- YbPu(PO4)2 (#5): HSE06 theoretical minimum direct band gap 1.15 eV
- LaPmO2Br2 (P4mm): r²SCAN+rVV10 (remark: 4f levels left out) theoretical minimum direct band gap 4.37 eV